Simulation summary

GaP in F-43m, Mg on Ga's site at the Ga core of the Lomer edge dislocation, Burgers vector 1/2⟨110⟩, line along ⟨110⟩, glide plane (001), core structure: 5/7 ring, one defect per 15.4 Å of line | dielectric-dependent r2SCAN hybrid on r2SCAN geometries (remark: the same calculation in r2SCAN missed its lab check in Si; includes the potential of a charged line, which depends on the cell; the crystal between the cell's cores is strongly sheared) | segregation energy to the dislocation for charge state -1, sign chosen so that positive means attraction 0.49 eV
gaseous BCl2(hmds), name: (bis(trimethylsilyl)amino)dichloroborane | binary-encounter-Bethe (BEB) theory on G0W0 levels//ωB97X-D3(BJ) (remark: not checked against measurements) | total electron impact ionisation cross-section at 70 eV 36.4 Å² | total electron impact ionisation cross-section at 100 eV 34.9 Å² | total electron impact ionisation cross-section at 200 eV 27.0 Å² | total electron impact ionisation cross-section at 500 eV 15.5 Å² | total electron impact ionisation cross-section at 1000 eV 9.29 Å²